First-principles data

PdNiGe (P4/nmm), neutral Pd vacancy, 24-atom cell, from the pure elements by DFT-PBE → defect formation energy 1.39 eV